Calculated properties

compound; symmetry; system; method; computed bandgap energy [eV]; expt.
Fe6 Ni7 Pt1; #123; at 6 GPa; PBEsol; 0.00; -
Ga1 Nb6 Sn1; #200; -; MS2; 0.00; -
Cl1 La1 Se1; #59; constrained to the YSeCl lattice; LMBJ; 2.55; -
Al6 Cu4 Ir1 Ni1; #99; constrained to the Ru4IrNiAl6 lattice; HSE06; 0.00; -
C2H5N3O3; #9; at 1 GPa; HSE06+D3(BJ); 4.56; -
thiourea (CH4N2S) phase VI; Pnma; at 2 GPa; HSE06+D3; 4.32; -
Pb2 S4 Sn1 Zn1; #166; constrained to the Pb2CdSnS4 lattice; GW (G₀W₀@r2SCAN); 0.63; -
Ag3 Al3 Ti2; #47; constrained to the Ti2Zn3Al3 lattice; LDA; 0.00; -
ZnTiN2; P3m1; -; DD-r2SCANH; 1.96; -
MgSn3N4; Pm-3m; -; r²SCAN; 0.00; -
Kr; #225; -; HISS; 9.28; Kr (solid): band gap = 11.6 eV (between occupied and unoccupied single-particle bands)
Cd1 O6 Sc2 Sn1; #146; constrained to the MgSc2SnO6 lattice; QSGW; 5.77; -
As1 Fe1 Pd1; #129; -; HSE12s; 0.00; -
Ni2PtSi; Pmma; -; r²SCAN; 0.00; -
Na4 P2 Zn1; #166; -; HSE12; 1.82; -
ordered Ge0.625Si0.375; #115; -; HSE06; 0.97; -
Hf1 S7 Se3 Sn4; #156; -; GW (G₀W₀@HSE06); 1.65; -
Sn3CGe2; P-4m2; +0.75% uniaxial strain along [001]; HSE06; 0.00; -
Hf1 Ta1; #221; -0.75% equibiaxial strain in (001); HSEsol; 0.00; -
Sc2MnCuSi4; Amm2; +1.2% biaxial strain in the (001) plane; r²SCAN; 0.00; -
double perovskite Ba2FeMoO6; Fm-3m; -2.4% biaxial strain in the (110) plane; rSCAN; 0.00; -
Co5 Cr2 Mo1; #65; -; HSE06; 0.00; -
C16H4Br4N4; #2; +3.6% biaxial strain in (100), no Poisson relaxation; HSEsol; 2.37; -
Co1 Cu1 Se4 Sn1; #74; +1% equibiaxial strain in (001); PBEsol+DMFT; 0.00; -
ordered In0.8Ga0.2Sb0.8As0.2; #119; -; HSE06; 0.30; -
C2 F2 O4 Xe1; #12; at 3 GPa; HSE06+D3(BJ); 4.57; -
Fe3 Ni4 Pt1; #47; +0.5% axial strain in the [100] direction; PBEsol; 0.00; -
Cl4 Nb1; #12; -; LDA; 0.88; -
Cd2 Pb3 S5; #139; +1.5% biaxial strain in (100), no Poisson relaxation; r²SCAN; 0.84; -
C6H16O14; P-1; -0.5% biaxial strain in the (001) plane; rVV10; 4.79; -
SrCdGeSe4; Ama2; -; DD-RSH-CAM; 2.81; band gap = 1.9 eV (orthorhombic)
Al1 Co1 V1; #107; -; HSE06; 0.00; -